unsupported (111) nanosheet comprising 5 cationic layers of m-Hf₀.₅Zr₀.₅O₂ (P21/c), lateral cell dimensions optimized, areas counted as cut, Hf and Zr on alternating atomic planes, nothing adsorbed
functional: one-shot HSE06 on r2SCAN+rVV10 orbitals and geometries
remark: not checked against measurements; the k-mesh can miss a band edge
ionisation energy (mean of both faces): 7.95 eV
electron affinity (mean of both faces): 2.42 eV
theoretical band gap (counting any surface states): 5.52 eV

a free-standing (100) film of 6 cation layers cut from polar orthorhombic (Pca21) HfO2, polar axis c, with 1 × (O replaced by 2 Cl) on each face per 25 Å² cell
functional: one-shot HSE06 on r2SCAN+rVV10 orbitals and geometries
remark: this method missed its lab check; the k-mesh can miss a band edge
ionisation energy (from the bulk band edge, mean of both faces): 9.39 eV

unsupported (-111) nanosheet comprising 5 cationic layers of m-ZrO₂ (P21/c), HF uptake: 1 per 44 Å² per face
functional: r2SCAN+rVV10
remark: not checked against measurements; sensitive to the arrangement of H; the k-mesh can miss a band edge
ionisation energy (mean of both faces): 6.82 eV
electron affinity (mean of both faces): 2.53 eV
theoretical band gap (counting any surface states): 4.29 eV